DFT results

| Crystal | Case | Method | Remark | Cl 2p3/2 core ionization energy (relative to the vacuum level of the surface with no adsorbate, calibrated using one experimental peak) [eV] |
|---|---|---|---|---|
| OH-terminated m-HfO2(001) (7.6 bridging OH nm⁻²) | Cl atom (bonded to B, and to Hf of the surface) of intact adsorbed BCl3, adsorbed at an areal density of 0.95/nm² | HSE06 ΔSCF on r²SCAN+rVV10 geometries | its lab check passed, but had no case like this | 204.40 |